Relaxed structures from a DFT study of a Si vacancy near the interface of Si2N2O on Si(001)

They can include metastable forms and reference structures, such as a clean host or a free molecule. Learned potentials proposed many of the starting structures, and made any amorphous part.

A periodic cell (H16N100O50Si321, charge +1, net moment 1 μB), relaxed in HSE06:
487
Lattice="11.5491 11.5491 0 -11.5491 11.5491 0 -0.0578 0.2343 28.0609" pbc="T T T"
O -4.208 7.48 0.096
O 7.345 7.488 0.097
N -0.222 0.226 0.166
N -0.222 11.776 0.171
N -8.044 14.871 0.374
N 3.506 14.87 0.374
Si -2.045 3.909 0.727
Si -5.006 11.496 0.675
Si 6.545 11.496 0.674
Si -2.045 15.46 0.728
Si -5.668 7.629 0.86
Si 5.886 7.631 0.862
Si 1.362 7.76 0.912
Si -10.169 11.877 0.891
Si 1.381 11.877 0.894
Si -6.448 15.24 0.941
Si 5.102 15.238 0.94
Si 1.361 19.306 0.908
Si -1.073 7.803 1.012
Si -1.845 11.65 0.982
Si 9.704 11.649 0.978
Si -1.074 19.351 1.011
Si 2.081 4.016 1.145
Si 2.081 15.564 1.144
Si -9.654 9.801 2.037
Si 1.896 9.803 2.041
Si -1.925 5.863 2.092
Si -5.588 9.645 2.093
Si 5.962 9.647 2.093
Si -5.732 13.354 2.121
Si 5.818 13.353 2.123
Si -1.926 17.413 2.094
Si 5.587 5.71 2.192
Si 5.587 17.257 2.191
Si -2.017 2.058 2.253
Si -1.791 9.678 2.256
Si -2.016 13.609 2.254
Si -1.791 21.227 2.254
Si 1.675 2.079 2.412
Si 1.924 5.976 2.368
Si 1.676 13.628 2.414
Si 1.922 17.523 2.367
Si -3.905 5.807 3.45
Si -7.65 9.752 3.372
Si 3.9 9.757 3.375
Si -7.742 13.458 3.485
Si 3.808 13.458 3.488
Si -3.906 17.359 3.451
Si -0.071 5.768 3.599
Si -3.764 9.613 3.566
Si 7.786 9.616 3.566
Si 0.094 9.744 3.617
Si -3.917 13.536 3.594
Si 7.632 13.535 3.596
Si -0.073 17.316 3.6
Si 0.093 21.29 3.614
Si -0.186 2.035 3.742
Si 3.828 5.929 3.692
Si -0.184 13.586 3.745
Si 3.827 17.472 3.691
Si -3.875 3.932 4.9
Si -3.864 7.697 4.909
Si -0.011 7.759 4.91
Si -7.682 7.891 4.91
Si 3.868 7.898 4.913
Si -7.719 11.586 4.881
Si -3.846 11.575 4.906
Si 3.83 11.588 4.888
Si 7.7 11.576 4.91
Si -7.713 15.425 4.862
Si 3.836 15.423 4.867
Si -3.874 15.483 4.897
Si -3.866 19.251 4.91
Si -0.016 19.306 4.912
Si -0.035 0.068 5.009
Si -0.068 3.94 5.046
Si -0.032 11.619 5.013
Si -0.067 15.489 5.05
Si -5.789 11.601 6.246
Si -5.804 15.483 6.242
Si 5.746 15.478 6.248
Si -2.001 3.929 6.335
Si 1.933 3.89 6.262
Si -1.938 7.739 6.287
Si -5.778 7.791 6.291
Si 1.925 7.785 6.266
Si 5.771 7.803 6.295
Si -9.622 11.609 6.287
Si -1.968 11.588 6.33
Si 1.928 11.615 6.297
Si 5.76 11.605 6.255
Si 9.581 11.586 6.331
Si 1.933 15.434 6.27
Si -2.004 15.479 6.335
Si -1.945 19.29 6.291
Si 1.924 19.321 6.262
Si 1.943 5.824 7.599
Si 5.739 5.84 7.627
Si -5.781 9.711 7.649
Si -9.623 13.538 7.636
Si -5.782 13.552 7.594
Si 5.764 13.552 7.61
Si 1.941 17.366 7.608
Si 5.739 17.382 7.634
Si 1.897 21.233 7.64
Si -1.958 5.832 7.684
Si -1.962 9.664 7.671
Si 1.901 9.694 7.656
Si 5.764 9.72 7.664
Si 9.572 9.666 7.678
Si -1.963 13.538 7.661
Si 1.926 13.539 7.652
Si 9.582 13.536 7.662
Si -1.961 17.383 7.686
Si -0.01 1.992 8.985
Si -3.892 5.822 9.021
Si 0.02 5.801 8.971
Si 3.826 5.824 8.997
Si -7.719 9.691 8.994
Si -3.881 9.697 9.031
Si -0.018 9.686 9.017
Si 3.832 9.712 9.018
Si -3.892 13.548 9.003
Si -0.018 13.543 8.994
Si 7.663 13.547 9.014
Si -7.698 13.565 8.97
Si 3.851 13.565 8.993
Si 0.01 17.338 8.976
Si -3.9 17.38 9.02
Si 3.825 17.354 9.008
Si -0.019 21.217 9.002
Si 7.66 9.713 9.055
Si 0.009 7.717 10.317
Si -3.895 7.751 10.349
Si 3.828 7.752 10.328
Si 11.515 11.625 10.335
Si -7.701 11.655 10.319
Si 0.003 19.257 10.315
Si 3.828 19.292 10.322
Si -0.009 3.89 10.381
Si 7.643 7.757 10.358
Si -3.864 11.646 10.371
Si -0.015 11.637 10.362
Si 3.841 11.67 10.366
Si 7.663 11.661 10.408
Si -3.884 15.443 10.402
Si -0.006 15.44 10.396
Si 3.82 15.445 10.415
Si 7.668 15.443 10.412
Si -7.722 15.452 10.382
Si -1.93 7.721 11.631
Si -1.935 19.269 11.63
Si -5.821 7.7 11.69
Si 5.718 7.716 11.708
Si 1.92 7.76 11.687
Si -5.81 11.625 11.714
Si -1.937 11.649 11.723
Si 9.623 11.645 11.727
Si -9.623 11.661 11.672
Si 1.915 11.708 11.72
Si 1.918 19.288 11.68
Si -1.924 3.894 11.763
Si 1.92 3.923 11.791
Si 5.732 11.667 11.774
Si -5.828 15.426 11.778
Si -1.942 15.439 11.76
Si 1.895 15.441 11.812
Si 5.739 15.42 11.79
Si -1.916 9.649 12.941
Si -1.925 21.194 12.945
Si 1.896 21.266 12.941
Si -5.832 9.648 12.96
Si 1.909 9.74 12.953
Si 5.693 9.667 12.99
Si 1.761 1.968 13.107
Si -1.969 5.859 13.061
Si 1.916 5.88 13.117
Si -5.785 13.493 13.132
Si -5.811 17.354 13.115
Si -1.977 17.405 13.057
Si 1.921 17.412 13.113
Si 5.748 17.355 13.111
Si -1.852 1.98 13.166
Si -1.91 13.529 13.17
Si 1.888 13.54 13.257
Si 5.736 13.551 13.251
Si -3.872 9.533 14.196
Si 7.668 9.538 14.203
Si -7.765 9.676 14.289
Si 3.771 9.7 14.342
Si 0.002 9.831 14.277
Si -0.002 21.369 14.273
Si -0.055 5.998 14.394
Si -0.058 17.539 14.386
Si -3.872 5.771 14.463
Si 3.841 5.804 14.504
Si -3.855 13.479 14.529
Si 7.76 13.488 14.533
Si -3.88 17.326 14.46
Si 3.852 17.347 14.505
Si 0.015 2.049 14.741
Si 3.795 13.533 14.709
Si -0.041 13.589 14.692
Si -3.873 11.358 15.581
Si 7.662 11.363 15.591
Si -3.934 7.747 15.725
Si 3.764 7.809 15.727
Si -0.019 8.01 15.67
Si -3.953 19.297 15.729
Si 3.775 19.354 15.719
Si -0.026 19.546 15.666
Si -0.006 15.74 15.849
Si -3.727 3.892 15.903
Si 0.029 4.217 15.874
Si -7.723 11.304 15.929
Si 3.799 11.441 15.911
Si -0.104 11.496 15.944
Si -3.761 15.442 15.892
Si -0.11 23.031 15.937
Si 3.807 15.551 16.082
Si 3.789 4.178 16.213
Si -1.99 8.229 16.916
Si -5.658 10.68 16.909
Si 5.846 10.686 16.896
Si -2 19.773 16.907
Si 1.842 7.887 17.103
Si -5.888 8.158 17.053
Si 5.649 8.171 17.057
Si 1.846 19.42 17.082
Si -2.174 11.125 17.166
Si 9.36 11.119 17.168
Si -5.664 15.218 17.245
Si 5.896 15.211 17.229
Si -1.814 4.433 17.319
Si -9.743 11.113 17.278
Si 1.833 11.113 17.268
Si -1.835 15.975 17.303
Si 1.797 16.193 17.325
Si 1.8 4.707 17.385
N 1.902 9.46 17.993
N -2.451 9.598 18.044
N 9.1 9.591 18.043
O 9.293 12.549 18.006
O -2.269 12.553 18.007
N 1.688 17.857 18.023
N 1.9 21.004 17.981
N 1.648 6.353 18.065
H -1.49 3.358 18.277
N -5.469 13.746 18.269
N 6.087 13.738 18.258
H -1.514 14.902 18.264
O -6.226 7.241 18.406
O 5.327 7.256 18.42
O 1.495 3.524 18.502
Si -1.78 6.598 18.478
O 1.496 15.051 18.481
Si -1.782 18.136 18.461
N -9.612 12.221 18.605
N 1.939 12.214 18.611
N -5.235 16.238 18.635
N 6.308 16.232 18.622
Si 6.157 12.042 18.729
Si -5.395 12.053 18.738
N -3.295 7.173 19.085
N -3.288 18.713 19.085
Si 1.731 2.224 19.428
Si 5.502 5.976 19.425
Si 1.733 13.761 19.425
Si 5.502 17.516 19.421
Si -3.253 8.865 19.476
Si 8.301 8.856 19.476
Si -2.699 13.007 19.492
Si 8.852 13.006 19.488
Si -4.905 14.81 19.517
Si 6.643 14.803 19.505
N -6.694 11.219 19.601
N 4.859 11.215 19.603
N -0.528 18.59 19.637
Si 1.096 6.583 19.719
N -0.55 7.054 19.674
Si 1.652 9.469 19.7
Si -8.234 11.9 19.717
Si 3.319 11.897 19.718
Si 1.117 18.104 19.681
Si 1.659 21.003 19.692
H -3.657 6.696 19.905
O -4.74 9.401 19.918
O 6.819 9.397 19.926
N -4.055 12.034 19.881
N 7.498 12.03 19.874
H -3.649 18.233 19.903
N 4.107 5.136 19.997
O 0.074 9.665 20.034
N -8.178 13.607 19.968
N 3.374 13.605 19.966
N -3.303 14.565 19.968
N 8.246 14.564 19.96
N 4.109 16.678 19.994
O 0.082 21.196 20.028
N 2.109 19.458 20.335
N 2.096 7.927 20.36
O -1.424 12.72 20.445
O 10.128 12.722 20.442
N -9.026 10.631 20.608
N 2.524 10.637 20.618
Si -0.715 8.421 20.733
Si -7.431 14.969 20.666
Si 4.121 14.964 20.664
Si -0.704 19.944 20.718
N 1.339 5.323 20.794
O -5.287 6.48 20.822
O 6.265 6.481 20.828
Si -6.035 10.021 20.752
Si 5.518 10.019 20.753
O -5.842 14.671 20.849
O 5.712 14.667 20.841
N 1.346 16.861 20.779
N 0.808 2.498 20.938
N -2.332 8.814 20.941
N 0.809 14.042 20.935
N -2.319 20.345 20.936
Si 2.998 5.481 21.244
Si 3.001 17.023 21.24
N -6.821 8.598 21.43
N 4.73 8.599 21.434
Si -0.703 2.071 21.591
Si -4.057 11.894 21.599
Si 7.496 11.889 21.592
Si -0.702 13.617 21.592
Si -3.114 3.263 21.677
Si -3.11 14.815 21.682
O -1.505 3.496 21.78
Si 1.339 3.907 21.795
Si 3.08 8.143 21.815
O -1.501 15.044 21.782
Si 1.344 15.45 21.79
Si 3.079 19.683 21.804
N 3.056 3.887 21.877
N 3.061 15.431 21.877
N -5.526 11.146 21.99
N 6.027 11.145 21.99
H -3.856 4.436 22.117
Si -5.646 7.453 22.104
Si 5.905 7.455 22.108
H -3.85 15.99 22.121
O -0.044 8.208 22.196
O -0.036 19.727 22.184
Si -9.129 10.779 22.285
Si 2.425 10.785 22.294
N -2.844 10.985 22.349
N 8.713 10.98 22.338
N 3.068 6.59 22.514
Si -2.875 9.302 22.487
Si 8.685 9.297 22.479
N -3.507 13.324 22.489
N 8.044 13.319 22.483
N 3.068 18.134 22.508
N -4.389 8.481 22.74
N 7.168 8.481 22.738
O -7.937 11.724 22.731
O 3.616 11.733 22.734
O -10.469 11.439 22.839
O 1.081 11.437 22.849
N -8.967 9.256 22.984
N 2.592 9.264 22.998
N -0.796 1.425 23.21
Si -6.419 11.879 23.228
Si 5.135 11.881 23.227
N -0.796 12.974 23.212
N 0.799 4.264 23.44
Si -2.41 12.273 23.413
Si 9.141 12.268 23.405
N -6.387 13.589 23.392
N 5.166 13.592 23.393
H -5.51 14.088 23.419
H 6.041 14.093 23.427
N 0.801 15.811 23.434
N -6.167 6.391 23.465
N 5.383 6.394 23.47
H -4.774 8.813 23.623
H 6.783 8.825 23.617
Si -0.459 19.619 23.746
Si -0.463 8.08 23.757
Si 0.813 1.095 23.889
O -3.605 6.056 23.867
N -1.829 9.131 23.921
Si 0.812 12.645 23.894
O -3.605 17.605 23.871
N -1.817 20.679 23.91
Si 3.775 5.982 23.992
N -1.023 6.504 23.954
N -9.355 13.689 23.963
N 2.192 13.69 23.965
Si 3.775 17.527 23.988
N -1.025 18.047 23.953
Si -7.684 14.163 24.306
Si 3.864 14.161 24.305
N 3.49 4.325 24.443
Si -0.237 5.104 24.429
N 3.49 15.873 24.443
Si -0.239 16.647 24.422
Si -5.023 5.981 24.618
Si -5.023 17.531 24.622
Si 2.181 20.901 24.642
Si 1.885 3.694 24.68
Si 2.183 9.359 24.653
Si 1.884 15.246 24.682
Si -2.347 5.944 24.833
N -6.143 11.364 24.823
N 5.411 11.363 24.822
Si -2.347 17.49 24.835
N 0.871 19.756 24.842
N 0.87 8.215 24.85
H -9.8 10.685 24.936
N -3.024 11.583 24.912
N 8.529 11.579 24.905
N -1.678 4.361 25.028
H 1.754 10.693 24.95
N -1.678 15.905 25.027
H -6.351 10.425 25.134
H 5.2 10.425 25.132
Si -2.347 10.048 25.285
Si 9.21 10.044 25.277
O -5.002 16.042 25.258
O 6.549 16.043 25.257
N 3.204 6.802 25.404
O -10.986 12.267 25.448
N 3.205 18.349 25.399
O 0.56 12.269 25.453
O -8.114 9.305 25.744
O -5.115 7.142 25.762
O 6.436 7.14 25.768
O 3.437 9.308 25.754
N 0.689 5.518 25.866
Si 1.51 6.983 25.872
N 0.694 17.058 25.858
Si 1.511 18.526 25.867
N -7.424 13.633 25.972
N 4.125 13.631 25.972
O -3.467 9.204 26.12
O 8.091 9.199 26.11
Si -6.129 12.537 26.071
Si 5.422 12.536 26.07
N -4.684 13.515 26.149
N 6.868 13.514 26.144
O -2.647 6.691 26.244
O -2.644 18.236 26.247
N 1.637 3.239 26.344
O -1.14 10.499 26.284
N -1.755 13.295 26.335
N 9.796 13.294 26.329
N 1.638 14.784 26.345
O -1.135 22.046 26.278
Si -3.291 12.541 26.378
Si 8.26 12.538 26.371
Si -1.785 3.439 26.455
Si -0.575 12.031 26.546
Si 10.976 12.031 26.541
Si -1.786 14.989 26.457
Si -3.854 7.719 26.603
Si -4.669 15.179 26.615
Si 6.882 15.177 26.613
Si -3.85 19.267 26.603
Si 3.537 19.499 26.65
Si 3.539 7.951 26.655
Si -8.607 13.981 27.152
Si 2.943 13.978 27.153
Si 0.803 4.417 27.261
Si 0.803 15.963 27.26
N -3.172 3.883 27.379
N 1.979 7.664 27.394
N -3.173 15.433 27.38
N 1.977 19.21 27.389
O -6.097 11.677 27.464
O 5.452 11.678 27.463
O -5.755 15.773 27.61
O 5.794 15.768 27.608
N -0.757 3.99 27.701
O -6.852 8.017 27.736
O 4.7 8.015 27.74
H -1.536 8.167 27.661
N -0.757 15.543 27.701
H -1.537 19.716 27.661
O -9.143 12.562 27.794
O 2.406 12.56 27.796
N -3.407 11.846 28.011
N 8.143 11.845 28.006

A periodic cell (H16N100O50Si321), relaxed in HSE06:
487
Lattice="11.5491 11.5491 0 -11.5491 11.5491 0 -0.0578 0.2343 28.0609" pbc="T T T"
O -4.208 7.481 0.097
O 7.344 7.49 0.097
N -0.221 0.227 0.165
N -0.222 11.773 0.171
N -8.043 14.876 0.373
N 3.507 14.869 0.374
Si -2.043 3.909 0.728
Si -5.008 11.497 0.68
Si 6.546 11.496 0.675
Si -2.045 15.459 0.731
Si -5.668 7.629 0.862
Si 5.884 7.633 0.862
Si 1.362 7.762 0.911
Si -10.168 11.879 0.892
Si 1.381 11.876 0.896
Si -6.448 15.243 0.944
Si 5.103 15.237 0.943
Si 1.361 19.306 0.911
Si -1.074 7.805 1.011
Si -1.846 11.65 0.983
Si 9.706 11.65 0.979
Si -1.074 19.352 1.011
Si 2.081 4.019 1.145
Si 2.083 15.562 1.146
Si -9.653 9.802 2.038
Si 1.895 9.804 2.042
Si -1.923 5.864 2.091
Si -5.588 9.645 2.095
Si 5.962 9.65 2.095
Si -5.731 13.357 2.124
Si 5.819 13.354 2.126
Si -1.926 17.414 2.094
Si 5.587 5.714 2.194
Si 5.587 17.257 2.193
Si -2.017 2.059 2.253
Si -1.792 9.679 2.255
Si -2.015 13.609 2.256
Si -1.789 21.229 2.253
Si 1.675 2.082 2.413
Si 1.922 5.979 2.369
Si 1.676 13.628 2.417
Si 1.921 17.522 2.369
Si -3.903 5.808 3.449
Si -7.651 9.753 3.374
Si 3.9 9.762 3.376
Si -7.742 13.462 3.487
Si 3.809 13.461 3.492
Si -3.905 17.365 3.453
Si -0.073 5.775 3.601
Si -3.764 9.614 3.567
Si 7.788 9.622 3.565
Si 0.091 9.749 3.616
Si -3.916 13.539 3.596
Si 7.634 13.538 3.599
Si -0.075 17.317 3.601
Si 0.094 21.292 3.615
Si -0.186 2.039 3.743
Si 3.827 5.936 3.693
Si -0.185 13.589 3.748
Si 3.827 17.473 3.693
Si -3.873 3.936 4.903
Si -3.861 7.698 4.909
Si -0.018 7.768 4.912
Si -7.683 7.891 4.913
Si 3.867 7.906 4.913
Si -7.719 11.588 4.88
Si -3.846 11.578 4.906
Si 3.83 11.592 4.892
Si 7.703 11.58 4.913
Si -7.714 15.432 4.861
Si 3.836 15.426 4.872
Si -3.871 15.489 4.898
Si -3.86 19.26 4.91
Si -0.018 19.307 4.911
Si -0.035 0.071 5.009
Si -0.07 3.945 5.047
Si -0.034 11.623 5.016
Si -0.069 15.492 5.054
Si -5.788 11.604 6.244
Si -5.802 15.49 6.239
Si -2.001 3.935 6.34
Si 1.932 3.897 6.261
Si -1.942 7.747 6.296
Si -5.774 7.788 6.289
Si 1.92 7.799 6.263
Si 5.776 7.817 6.29
Si -9.622 11.614 6.286
Si -1.97 11.593 6.333
Si 1.926 11.621 6.299
Si 5.762 11.612 6.257
Si 9.584 11.592 6.335
Si 1.932 15.438 6.274
Si -2.004 15.486 6.339
Si 5.748 15.482 6.252
Si -1.942 19.299 6.298
Si 1.92 19.32 6.261
Si 1.935 5.839 7.589
Si 5.745 5.855 7.614
Si -5.777 9.709 7.641
Si -9.622 13.544 7.633
Si -5.785 13.557 7.589
Si 5.768 13.557 7.614
Si 1.939 17.368 7.615
Si 5.742 17.384 7.641
Si 1.893 21.232 7.633
Si -1.955 5.839 7.692
Si -1.971 9.674 7.683
Si 1.897 9.704 7.66
Si 5.769 9.73 7.668
Si 9.584 9.676 7.688
Si -1.966 13.543 7.663
Si 1.924 13.544 7.657
Si 9.588 13.542 7.666
Si -1.961 17.391 7.691
Si -0.005 1.998 8.986
Si -3.89 5.827 9.032
Si 0.022 5.803 8.978
Si 3.826 5.852 8.966
Si -7.718 9.679 8.97
Si -3.894 9.712 9.046
Si -0.024 9.695 9.024
Si 3.832 9.725 9.019
Si -0.021 13.549 8.998
Si -7.697 13.571 8.965
Si -3.897 13.553 9.001
Si 3.851 13.571 8.995
Si 7.667 13.553 9.017
Si 0.008 17.345 8.987
Si -3.904 17.388 9.021
Si 3.826 17.356 9.014
Si -0.008 21.237 9.019
Si 7.667 9.725 9.06
Si 3.824 3.944 10.339
Si 0.007 7.724 10.319
Si 3.827 7.764 10.321
Si -7.706 11.633 10.284
Si 0.01 19.269 10.322
Si 3.828 19.295 10.323
Si 0.02 3.893 10.388
Si -3.901 7.76 10.359
Si 7.646 7.765 10.359
Si -11.541 11.645 10.357
Si -0.029 11.648 10.371
Si -3.897 11.664 10.39
Si 3.842 11.68 10.371
Si 7.681 11.672 10.417
Si -3.899 15.449 10.398
Si -0.016 15.442 10.405
Si 3.821 15.446 10.422
Si 7.682 15.444 10.422
Si -1.931 7.727 11.637
Si -1.932 19.278 11.634
Si -5.829 7.72 11.702
Si 5.717 7.725 11.702
Si 1.921 7.764 11.685
Si -9.578 11.711 11.685
Si -5.856 11.656 11.717
Si -1.961 11.659 11.727
Si 1.909 11.716 11.72
Si 9.65 11.661 11.73
Si -5.853 15.429 11.745
Si 1.925 19.309 11.691
Si -1.899 3.887 11.764
Si 1.95 3.904 11.776
Si 5.741 11.676 11.775
Si -1.963 15.438 11.76
Si 1.889 15.447 11.815
Si 5.747 15.425 11.793
Si -1.931 9.658 12.945
Si -9.626 9.751 12.94
Si -1.908 21.206 12.946
Si -5.857 9.675 12.971
Si 1.906 9.746 12.95
Si 5.699 9.674 12.988
Si -1.957 5.855 13.058
Si 1.925 5.871 13.094
Si -6.167 13.537 13.134
Si -5.818 17.354 13.094
Si -1.983 17.407 13.055
Si 1.922 17.421 13.114
Si 5.748 17.362 13.113
Si -1.746 1.984 13.184
Si -2.028 13.533 13.181
Si -9.281 13.55 13.174
Si 1.859 13.545 13.26
Si 5.762 13.556 13.256
Si -3.891 9.542 14.199
Si 7.679 9.545 14.198
Si -7.769 9.699 14.334
Si 3.772 9.704 14.337
Si -0.004 9.833 14.272
Si 0.021 21.38 14.27
Si -0.038 5.992 14.388
Si -3.894 17.328 14.45
Si -0.061 17.54 14.382
Si -3.863 5.771 14.455
Si 3.841 5.809 14.494
Si -4.058 13.48 14.487
Si 7.821 13.491 14.522
Si 3.852 17.348 14.509
Si 0.228 2.046 14.673
Si 3.791 13.534 14.704
Si -0.105 13.59 14.682
Si -3.934 11.37 15.582
Si 7.677 11.369 15.586
Si -3.942 7.742 15.718
Si 3.766 7.811 15.721
Si -0.019 8.007 15.66
Si -3.948 19.299 15.722
Si 3.778 19.352 15.723
Si -0.015 19.55 15.657
Si -0.021 15.737 15.843
Si -3.714 3.891 15.897
Si 0.067 4.193 15.851
Si 3.797 11.443 15.907
Si -0.124 11.498 15.938
Si -3.794 15.431 15.866
Si -0.062 23.056 15.927
Si -7.728 11.329 15.993
Si 3.807 15.547 16.08
Si 3.798 4.198 16.218
Si -1.995 8.233 16.902
Si -5.68 10.637 16.938
Si 5.853 10.689 16.884
Si -1.989 19.78 16.898
Si 5.654 8.17 17.049
Si 1.841 7.887 17.095
Si -5.884 8.145 17.061
Si -2.203 11.134 17.148
Si 1.848 19.407 17.088
Si 9.387 11.129 17.154
Si -5.667 15.218 17.248
Si 5.903 15.207 17.222
Si -1.789 4.427 17.295
Si -9.724 11.082 17.288
Si 1.824 11.114 17.261
Si -1.858 15.971 17.283
Si 1.789 16.183 17.321
Si 1.801 4.707 17.38
N 1.898 9.462 17.988
N -2.465 9.603 18.031
N 9.114 9.599 18.037
O -2.278 12.553 18.007
O 9.302 12.553 18.004
N 1.681 17.841 18.026
N 1.882 20.973 18.001
N 1.652 6.354 18.062
H -1.538 14.903 18.25
H -1.486 3.364 18.273
N -5.47 13.741 18.271
N 6.091 13.733 18.254
O -6.226 7.232 18.418
O 5.331 7.253 18.415
Si -1.785 18.137 18.447
O 1.506 3.52 18.501
Si -1.775 6.6 18.461
O 1.485 15.042 18.481
N -9.62 12.204 18.621
N 1.937 12.21 18.608
N -5.232 16.233 18.642
N 6.308 16.225 18.622
Si -5.396 12.042 18.738
Si 6.162 12.038 18.72
N -3.29 7.169 19.08
N -3.288 18.721 19.073
Si 1.731 2.214 19.424
Si 5.504 5.973 19.422
Si 1.73 13.755 19.423
Si 5.504 17.507 19.424
Si -3.256 8.864 19.466
Si 8.308 8.863 19.466
Si -2.704 13.002 19.493
Si 8.856 13.004 19.484
Si -4.907 14.803 19.519
Si 6.644 14.796 19.502
N -6.695 11.216 19.615
N 4.862 11.214 19.599
N -0.533 18.58 19.637
Si 1.098 6.584 19.711
N -0.547 7.057 19.665
Si 1.653 9.47 19.694
Si -8.239 11.89 19.722
Si 3.321 11.894 19.71
Si 1.112 18.092 19.681
Si 1.654 20.987 19.703
H -3.647 6.691 19.9
O -4.74 9.392 19.93
O 6.823 9.399 19.923
N -4.058 12.03 19.887
N 7.502 12.027 19.871
H -3.651 18.241 19.89
N 4.108 5.134 19.996
O 0.076 9.667 20.036
N -8.18 13.599 19.974
N 3.372 13.602 19.964
N -3.305 14.559 19.973
N 8.247 14.561 19.96
N 4.111 16.671 20.001
O 0.081 21.189 20.053
N 2.105 19.441 20.347
N 2.098 7.928 20.356
O -1.427 12.715 20.445
O 10.126 12.72 20.445
N -9.022 10.614 20.616
N 2.529 10.636 20.615
Si -0.715 8.42 20.725
Si 5.52 10.018 20.746
Si -7.434 14.965 20.663
Si 4.121 14.959 20.664
Si -0.707 19.93 20.721
N 1.338 5.326 20.791
O -5.283 6.47 20.827
Si -6.038 10.015 20.757
O 5.711 14.656 20.839
N 1.344 16.849 20.783
O -5.283 18.029 20.826
N 0.806 2.499 20.937
N -2.332 8.815 20.933
N 0.809 14.032 20.938
O -5.844 14.667 20.852
N -2.321 20.339 20.935
Si 2.999 5.48 21.24
Si 2.999 17.016 21.243
N -6.822 8.59 21.437
N 4.732 8.599 21.431
Si -0.703 2.071 21.59
Si -4.06 11.89 21.602
Si 7.498 11.887 21.587
Si -0.703 13.611 21.591
Si -3.115 3.259 21.674
Si -3.112 14.809 21.684
O -1.507 3.495 21.783
Si 1.338 3.909 21.789
Si 3.082 8.142 21.809
O -1.502 15.038 21.785
Si 1.344 15.44 21.793
Si 3.077 19.673 21.809
N 3.054 3.887 21.875
N 3.061 15.422 21.881
N -5.526 11.137 21.999
N 6.028 11.144 21.987
H -3.859 4.43 22.117
Si -5.645 7.446 22.104
Si 5.907 7.454 22.104
H -3.849 15.985 22.126
O -0.046 8.202 22.192
O -0.042 19.706 22.188
Si -9.129 10.769 22.29
Si 2.427 10.783 22.29
N 8.713 10.977 22.338
N -2.844 10.982 22.351
N 3.07 6.59 22.51
Si -2.874 9.298 22.481
Si 8.685 9.293 22.476
N -3.51 13.32 22.494
N 8.044 13.316 22.482
N 3.066 18.124 22.515
N -4.384 8.471 22.741
N 7.169 8.477 22.74
O -7.938 11.71 22.747
O 3.617 11.728 22.739
O -10.469 11.433 22.843
O 1.083 11.434 22.847
N -8.972 9.245 22.99
N 2.592 9.262 22.994
N -0.795 1.423 23.209
Si -6.419 11.87 23.234
Si 5.139 11.878 23.226
N -0.797 12.967 23.213
N 0.8 4.265 23.438
Si -2.412 12.269 23.413
Si 9.142 12.266 23.403
N -6.387 13.581 23.394
N 5.167 13.588 23.395
H -5.511 14.082 23.407
H 6.041 14.092 23.423
N 0.8 15.804 23.438
N -6.167 6.386 23.469
N 5.383 6.394 23.47
H -4.764 8.798 23.628
H 6.785 8.819 23.62
Si -0.461 19.611 23.749
Si -0.463 8.078 23.752
Si 0.814 1.093 23.888
O -3.604 6.051 23.871
N -1.828 9.129 23.918
Si 0.811 12.64 23.894
O -3.605 17.602 23.874
N -1.816 20.676 23.91
Si 3.775 5.981 23.988
N -1.023 6.502 23.955
N -9.354 13.687 23.962
N 2.192 13.684 23.968
Si 3.776 17.521 23.992
N -1.027 18.04 23.961
Si -7.683 14.16 24.305
Si 3.864 14.156 24.306
N 3.491 4.323 24.44
Si -0.236 5.103 24.428
N 3.49 15.867 24.448
Si -0.24 16.64 24.426
Si -5.023 5.976 24.62
Si 2.185 9.357 24.647
Si -5.024 17.53 24.622
Si 2.177 20.894 24.646
Si 1.887 3.692 24.676
Si 1.884 15.239 24.685
Si -2.346 5.942 24.834
N 0.871 8.214 24.846
N -6.141 11.36 24.831
N 5.415 11.36 24.821
Si -2.349 17.483 24.84
N 0.867 19.748 24.848
H -9.809 10.676 24.941
H 1.756 10.69 24.948
N -3.025 11.58 24.914
N 8.531 11.576 24.904
N -1.676 4.358 25.029
N -1.68 15.898 25.031
H -6.351 10.423 25.144
H 5.205 10.422 25.131
Si -2.347 10.044 25.283
Si 9.211 10.042 25.275
O -5.003 16.042 25.261
O 6.548 16.038 25.259
N 3.204 6.8 25.402
O -10.984 12.267 25.448
N 3.205 18.343 25.403
O 0.558 12.262 25.452
O -8.118 9.301 25.748
O 3.44 9.305 25.748
O -5.115 7.135 25.766
O 6.435 7.14 25.768
N 0.686 5.521 25.867
Si 1.509 6.984 25.87
N 0.694 17.052 25.861
Si 1.511 18.519 25.87
N -7.424 13.634 25.973
N 4.126 13.626 25.973
O -3.468 9.199 26.116
O 8.093 9.196 26.109
Si -6.129 12.537 26.075
Si 5.424 12.533 26.069
N -4.683 13.515 26.15
N 6.869 13.511 26.144
O -2.645 6.689 26.246
N 1.639 3.242 26.342
O -1.141 10.494 26.285
N -1.755 13.291 26.338
N 9.797 13.293 26.328
N 1.637 14.778 26.348
O -2.647 18.23 26.252
O -1.133 22.045 26.277
Si -3.292 12.538 26.379
Si 8.262 12.535 26.37
Si -1.783 3.437 26.455
Si -0.575 12.026 26.547
Si 10.978 12.03 26.54
Si -1.786 14.983 26.461
Si -3.854 7.716 26.604
Si -4.669 15.178 26.617
Si 6.883 15.174 26.614
Si -3.85 19.266 26.604
Si 3.539 7.95 26.653
Si 3.536 19.495 26.653
Si -8.606 13.984 27.152
Si 2.944 13.975 27.155
Si 0.803 4.419 27.26
Si 0.804 15.958 27.263
N -3.17 3.881 27.378
N 1.979 7.667 27.392
N -3.173 15.43 27.383
N 1.977 19.205 27.392
O -6.1 11.681 27.469
O 5.455 11.676 27.463
O -5.754 15.774 27.612
O 5.796 15.765 27.61
N -0.755 3.988 27.701
O -6.851 8.017 27.737
O 4.7 8.018 27.738
H -1.537 8.17 27.661
N -0.757 15.538 27.705
H -1.535 19.715 27.66
O -9.143 12.566 27.794
O 2.408 12.557 27.799
N -3.409 11.845 28.012
N 8.145 11.844 28.006
